Calculated properties

With r2SCAN, we obtain for the 193Ir Mössbauer spectrum of Mg2Ir3Zn6 [C2/m] a site-averaged isomer shift δ_IS (rel. to Ir metal) of -0.48 mm/s.
Calculations on Mn2Ru3Ga [Cmmm] with r2SCAN yield an electronic DOS at the Fermi energy of 0.70 per eV per atom.
With r2SCAN, we obtain for La6Co3In [P21/m] a lanthanum 5d density of states at the Fermi energy per eV per lanthanum atom of 0.73, a lanthanum 4f density of states at the Fermi energy per eV per lanthanum atom of 0.070, a cobalt 3d density of states at the Fermi energy per eV per cobalt atom of 0.23, an indium 5s density of states at the Fermi energy per eV per indium atom of 0.032 and an indium 5p density of states at the Fermi energy per eV per indium atom of 0.84.
Calculations on Ba5MnN5 [C2/m] with r2SCAN yield an enthalpy of formation of -0.80 eV atom⁻¹.
With r2SCAN, we obtain for SrAg(SO4)2 [P-1] a density of states effective mass for electrons of 14 m_e, an effective density of states at the conduction band edge at 300 K of 1.3e+21 cm^-3, a gap to the next-higher conduction band in the same spin channel of 4.62 eV, a valence-band hole effective mass of 7.3 m_e, a hole density-of-states effective mass of 7.5 m_e and a N_v at 300 K of 5.1e+20 cm^-3.
With r2SCAN, we obtain for ZrPt2Ag [P4/mmm] an electronic DOS at the Fermi energy of 0.27 per eV per atom.
With r2SCAN, we obtain for Mn4AuGeC2 [P-6m2] a D(E_F) with spin-orbit interaction of 0.45 per eV per atom.
Calculations on La2YPd4Ge3 [P-4m2] with r2SCAN yield an unscreened plasma energy of the conduction electrons of 3.50 eV, a smallest principal value of unscreened ħω_p of 2.90 eV, a lowest plasmon frequency of 12.88 eV, a plasmonic quality factor −ε_1/ε_2 at 633 nm of 0.01, a percentage of solar radiation absorbed by an opaque slab of 47 % and a visible light transmittance of a 10 nm film of 31 %.